Simulation summary

HSE06 predicts that LuBa₂O₃Br [P4/nmm] has a computed energy gap of 4.9 eV.
r2SCAN+U gives Co₂Ba₂O₅ [Pmn2₁] a V/N of 16 Å3/atom.
r2SCAN+U fit to orders, Monte Carlo predicts that MnCoAc₂O₆ [C2/m] (transition: Curie) has a Curie temperature from exchange parameters fitted to energies of magnetic configurations of 310 K.
r2SCAN+rVV10 predicts that Na2NiBr4 [Cmmm] has a computed energy gap of 2.1 eV.
r2SCAN predicts that Co₆Y [P4₂/mnm] has a magnetic moment of 1.4 μB/atom.
HSE06 predicts that Ba₃CoC₃N₃ [P6₃/m] has a computed energy gap of 1.2 eV.
r2SCAN gives ZnMg₂N₂ [I4/mmm] a V/N of 16 Å3/atom.
HSEsol gives AlCsI₄ [Pnna] a formation energy per atom of -1.1 eV/atom.
HSE06 predicts that CoNaKO₃ [P2₁] has a magnetic moment of 0.0 μB/atom.
HSE06 gives SrBi2O6 [P-31m] a magnetic moment of 0.0 μB/atom.
r2SCAN+rVV10 gives CuO₂C₂N₂ [C2/m] a V/N of 12 Å3/atom.
r2SCAN+rVV10 predicts that orthorhombic InAgSe₂ has a mass per unit volume of 5.72 g cm⁻³, an energy above the convex hull of competing phases of -17 meV/atom and a cohesive energy (E_coh) of 3.30 eV/atom. Experimentally, InAgSe2 (I-42d) has a cohesive energy of 3.122 eV per atom (mass spectrometry). Experimentally, InAgSe2 (chalcopyrite, I-42d) has a density of 5.81 g/cm³ (X-ray).
HSE06 gives ZnNa₂S₂ [P4̄2m] a computed energy gap of 3.2 eV.
HSE06 gives PdCa₂H₄ [Imm2] a computed E_g^dir of 1.62 eV.
r2SCAN predicts that Mn₃Ba₂As₂Te₂ [P4̄m2] has a mass per unit volume of 5.52 g cm⁻³ and a cohesive energy (E_coh) of 3.77 eV/atom.
r2SCAN predicts that Bi₅MgPr₃ [P6₃/mcm] has a B_0 of 56 GPa.
r2SCAN gives Be₄MoHf [F4̄3m] a V/N of 12 Å3/atom.
an optimally tuned hybrid (PBE-based) predicts that Tl3BaCl5 [I4/mmm] has a tuned fraction of short-range exact exchange of 41.9 % and a spread of the Wannier function used for tuning of 1.66 Å².
r2SCAN+rVV10 predicts that PuSBr [Pmmn] has a V/N of 30 Å3/atom.
r2SCAN predicts that Ag₃Ti₂ [I4/mmm] (no spin) has a mass per unit volume of 8.11 g cm⁻³, a cohesive energy (E_coh) of 3.64 eV/atom and an electronic density of states at the Fermi level N(E_F) of 0.34 per eV per atom.
PBE predicts that MoNbN [P4/nmm] has a mass per unit volume of 8.97 g cm⁻³, an energy above the convex hull of competing phases of -15 meV/atom, a cohesive energy (E_coh) of 6.96 eV/atom and an electronic density of states at the Fermi level N(E_F) of 0.29 per eV per atom.
PBE predicts that Co6NiRh [P-6m2] has a formation energy per atom of 0.0 eV/atom.
r2SCAN predicts that La2NiGaI [P-6m2] has a mass per unit volume of 6.33 g cm⁻³ and a cohesive energy (E_coh) of 4.33 eV/atom.
the RPA on formation and cohesion (on PBEsol's orbitals) predicts that GaSc [Pm3̄m] has a formation energy E_f at the RPA level of -0.60 eV/atom and an E_coh (RPA) of 3.73 eV/atom.